Simulation summary

- gaseous LaCl3(py), name: trichloro(pyridine)lanthanum: ωB97M-V//ωB97X-D3(BJ) Cl 3p character of the vertically ionized orbital 96 %, root-mean-square radius of the orbital emptied on vertical ionisation 2.7 Å